First-principles data

amorphous InGaZnO$_{4}$ with a low mass density of 5.53 g cm⁻³, O atom (bonded to 2 Ga and 1 Zn at 1.86 to 1.94 Å), pristine structure from quench run 5 / LAK on r2SCAN geometries (remark: such values missed their lab check; a learned potential made the glass) / C_Q(¹⁷O): 5.36 MHz